1. the gas-phase insertion NiCl2 + SiH2 → Ni(SiH2Cl)Cl: CCSD(T)//ωB97X-D3(BJ) (remark: the same calculation in ωB97M-V missed its lab check on transition metals' reaction enthalpies; a large T1 diagnostic; a species has a lower, rearranged form; the bond is only partly broken in the product) reaction enthalpy at 298 K -250.7 kJ/mol
2. exchange reaction SnCl2(g) + Si2H6(g) → SnHCl(g) + SiH3SiH2Cl(g): ωB97M-V//ωB97X-D3(BJ) (remark: not checked against measurements) reaction enthalpy at 298 K 60.8 kJ/mol, Gibbs energy of reaction at 100 °C and 1 bar 54.8 kJ/mol, Gibbs energy of reaction at 200 °C and 1 bar 53.2 kJ/mol, Gibbs energy of reaction at 300 °C and 1 bar 51.7 kJ/mol, Gibbs energy of reaction at 400 °C and 1 bar 50.2 kJ/mol
3. exchange reaction PtCl2(CO)2(g) + Si2H6(g) → PtHCl(CO)2(g) + SiH3SiH2Cl(g): PBE0-D3(BJ)//ωB97X-D3(BJ) (remark: not checked against measurements) reaction enthalpy at 298 K -60.5 kJ/mol
4. the gas-phase reaction AlFI2 → AlF + I2: RPBE//PBE0-D3(BJ) (remark: not checked against measurements) reaction enthalpy at 298 K 289.3 kJ/mol
5. the gas-phase reaction Hf(NMe2)3(NiPr2) → HfH(NMe2)3 + iPrN=CMe2: ωB97M-V//PBE0-D3(BJ) (remark: not checked against measurements) reaction enthalpy at 298 K 168.6 kJ/mol, Gibbs energy of reaction at 298 K and 1 bar 109 kJ/mol, Gibbs energy of reaction at 500 K and 1 bar 67 kJ/mol, Gibbs energy of reaction at 700 K and 1 bar 25 kJ/mol
6. gas-phase reaction AlH2(tBu) → AlH + isobutane: PBE0-D3(BJ) (remark: not checked against measurements) reaction enthalpy at 298 K 93.4 kJ/mol, reaction entropy at 298 K and 1 bar 119 J/(mol K)
7. the gas-phase reaction SiCl3(NMe2) → SiHCl3 + MeN=CH2: ωB97M(2)//PBE0-D3(BJ) (remark: not checked against measurements) reaction enthalpy at 298 K 169.1 kJ/mol
8. gas-phase reaction HfEtCl3 → HfHCl3 + C2H4: PBE0-D3(BJ) (remark: not checked against measurements) reaction enthalpy at 298 K 152.8 kJ/mol, reaction entropy at 298 K and 1 bar 140 J/(mol K)
9. gas-phase reaction between VCl4 and SiH3 yielding VCl3 and SiH3Cl by abstraction: CCSD(T)//ωB97X-D3(BJ) (remark: the same calculation in ωB97M-V missed its lab check on transition metals' reaction enthalpies) reaction enthalpy at 298 K -144.7 kJ/mol
10. gas-phase reaction ScCp3 → ScCp2 + Cp: PBE0-D3(BJ) (remark: not checked against measurements) reaction enthalpy at 298 K 289.0 kJ/mol, reaction entropy at 298 K and 1 bar 241 J/(mol K)
11. gas-phase reaction Al(iPr)3 + NH3 → Al(iPr)2(NH2) + C3H8: ωB97M(2)//PBE0-D3(BJ) (remark: not checked against measurements) reaction enthalpy at 298 K -120.4 kJ/mol
12. gas-phase reaction TiCl3(NHEt) → TiHCl3 + HN=CHMe: ωB97M(2)//PBE0-D3(BJ) (remark: not checked against measurements) reaction enthalpy at 298 K 226.7 kJ/mol
13. gas-phase reaction As(OiPr)3 + NH3 → As(NH2)(OiPr)2 + iPrOH: CCSD(T)//PBE0-D3(BJ) (remark: not checked against measurements) reaction enthalpy at 298 K 33.1 kJ/mol
14. the gas-phase reaction Hf(NMe2)3(StBu) → Hf(NMe2)3(SH) + Me2C=CH2: r2SCAN-D4//PBE0-D3(BJ) (remark: not checked against measurements) reaction enthalpy at 298 K 62.7 kJ/mol
15. gas-phase reaction Zr(CH3)2Cp2 → Zr(CH2)Cp2 + CH4: optB88-vdW//PBE0-D3(BJ) (remark: not checked against measurements) reaction enthalpy at 298 K 141.4 kJ/mol
16. gas-phase reaction Co(Me-amd)2 → Co(CH3NC(CH3)N)(Me-amd) + CH3, Me-amd: N,N'-dimethylacetamidinate: RPBE//PBE0-D3(BJ) (remark: not checked against measurements; a ground state's spin is unsure) reaction enthalpy at 298 K 207.5 kJ/mol
17. gas-phase reaction BiPh3 + NH3 → BiPh2(NH2) + C6H6: r2SCAN-D4//PBE0-D3(BJ) (remark: not checked against measurements) reaction enthalpy at 298 K -5.3 kJ/mol
18. gas-phase reaction Al(N(CH3)2)Br2 → Al(N(CH3)2)Br + Br: optB88-vdW//PBE0-D3(BJ) (remark: not checked against measurements) reaction enthalpy at 298 K 401.5 kJ/mol
19. gas-phase reaction CH3C(CH3)2CH3 → CH3C(CH2)(CH3)CH3 + H: ωB97M-V//PBE0-D3(BJ) (remark: not checked against measurements) reaction enthalpy at 298 K 429.0 kJ/mol
20. the gas-phase ligand exchange Rh(Me-amd)(CO)2 + AlH3 → RhH(CO)2 + AlH2(Me-amd), Me-amd: N,N'-dimethylacetamidinate: PW6B95-D3(BJ)//ωB97X-D3(BJ) (remark: not checked against measurements) reaction enthalpy at 298 K -72.8 kJ/mol
21. gas-phase reaction Mo((CH3)3CN)2(N(CH3)2)2 → Mo(CH3C(CH3)N)((CH3)3CN)(N(CH3)2)2 + CH3: r2SCAN+rVV10//PBE0-D3(BJ) (remark: not checked against measurements) reaction enthalpy at 298 K 240.8 kJ/mol
22. exchange reaction MoF6(g) + BH3(g) → MoHF5(g) + BH2F(g): CCSD(T)//ωB97X-D3(BJ) (remark: not checked against measurements) reaction enthalpy at 298 K -37.8 kJ/mol
23. gas-phase oxidative addition of Si2H6 to Ni(PF3)3 to form Ni(SiH3)2(PF3)3: ωB97M-V//ωB97X-D3(BJ) (remark: this method missed its lab check on transition metals' reaction enthalpies) reaction enthalpy at 298 K -73.3 kJ/mol, Gibbs energy of reaction at 100 °C and 1 bar 4.6 kJ/mol, Gibbs energy of reaction at 200 °C and 1 bar 25.1 kJ/mol, Gibbs energy of reaction at 300 °C and 1 bar 45.5 kJ/mol, Gibbs energy of reaction at 400 °C and 1 bar 65.6 kJ/mol
24. the gas-phase reaction Hf(CH3O)(MeCp)2(CH3) + C6H5OH → Hf(OC6H5)(CH3O)(MeCp)(CH3) + MeCpH, second reactant: a molecular model of a phenolic hydroxyl; surface modeled: an oxidised carbon mask, or a resist; MeCpH: 1-methylcyclopentadiene: PW6B95-D3(BJ)//ωB97X-D3(BJ) (remark: not checked against measurements) reaction enthalpy at 298 K -1.0 kJ/mol
25. gas-phase reaction Ru(CH3)Cp(CO)2 → Ru(CH3)Cp(CO) + CO: PBE0-D3(BJ) (remark: the same calculation in ωB97M-V missed its lab check) reaction enthalpy at 298 K 223.2 kJ/mol, reaction entropy at 298 K and 1 bar 168 J/(mol K)
26. gas-phase abstraction Ru(C2H5)Cp(CO)2 + OH → Ru(C2H4)Cp(CO)2 + H2O: ωB97M-V//ωB97X-D3(BJ) (remark: this method missed its lab check on transition metals' reaction enthalpies) reaction enthalpy at 298 K -106.8 kJ/mol, Gibbs energy of reaction at 100 °C and 1 bar -113.5 kJ/mol, Gibbs energy of reaction at 200 °C and 1 bar -115.4 kJ/mol, Gibbs energy of reaction at 300 °C and 1 bar -117.6 kJ/mol, Gibbs energy of reaction at 400 °C and 1 bar -119.7 kJ/mol
27. gas-phase reaction SnMe3(NHtBu) → SnMe3(NH2) + Me2C=CH2: ωB97M(2)//PBE0-D3(BJ) (remark: not checked against measurements) reaction enthalpy at 298 K 67.0 kJ/mol
28. gas-phase reaction GaMe2(NEtMe) → GaHMe2 + MeN=CHMe: PBE0-D3(BJ) (remark: not checked against measurements) reaction enthalpy at 298 K 129.1 kJ/mol, reaction entropy at 298 K and 1 bar 167 J/(mol K)
29. gas-phase reaction Pd(acac)2 + H2 → PdH(acac) + Hacac, acac: acetylacetonato: CCSD(T)//PBE0-D3(BJ) (remark: not checked against measurements) reaction enthalpy at 298 K 151.5 kJ/mol
30. the gas-phase protolysis MoO2Cl2 + (CH3)3CNH2 → MoO2((CH3)3CNH)Cl + HCl: PW6B95-D3(BJ)//ωB97X-D3(BJ) (remark: the same calculation in ωB97M-V missed its lab check on transition metals' reaction enthalpies) reaction enthalpy at 298 K 14.8 kJ/mol
31. gas-phase reaction Mg(thd)2 + HF → MgF(thd) + Hthd, thd: 2,2,6,6-tetramethyl-3,5-heptanedionato: ωB97M-V//PBE0-D3(BJ) (remark: not checked against measurements) reaction enthalpy at 298 K 71.8 kJ/mol, Gibbs energy of reaction at 298 K and 1 bar 53 kJ/mol, Gibbs energy of reaction at 500 K and 1 bar 39 kJ/mol, Gibbs energy of reaction at 700 K and 1 bar 25 kJ/mol
32. gas-phase silylation reaction MoF6 + SiH4 → Mo(SiH3)F5 + HF: PBE0-D3(BJ)//ωB97X-D3(BJ) (remark: not checked against measurements) reaction enthalpy at 298 K 75.4 kJ/mol